DFT results

At the PBEsol level, the Al<sub>5</sub>PAsSb<sub>3</sub> (010) surface (Imm2) (4.2 Å film) shows a calculated lowest direct band-gap energy E<sub>dir</sub> of 1.024 eV.
According to PET-OMat-S (machine-learned potential), CdHgSSe (P3m1) (remark: without LO-TO splitting) has a maximum zone-center phonon frequency (no LO-TO splitting) of 230 cm-1.